Computed values

Crystal, Symmetry, Method, Volume [Å³/atom]
Ni5Ge2Si, I4/mmm, DFT-r2SCAN, 13.2
FeCo4Ge, Cmme, DFT-r2SCAN, 11.5
Ni3RuPt2, C2/m, DFT-r2SCAN, 13.0
Cs18Ti4O17, P-1, DFT-r2SCAN, 25.9